Computed values

| Crystal | Case | Functional | Remark | Harmonic wavenumber [cm-1] |
|---|---|---|---|---|
| bare anatase TiO2(101) | band of the Mo-O stretch of O bonded to Mo (one mode per cell) at the reacting site before the step MoO2Cl* → MoO2* + Cl* (earlier: MoO2Cl2 dissociates at its bond to Cl), 1.2 nm² cell | rev-vdW-DF2 | such values missed their lab check in r2SCAN+rVV10 | 1005 |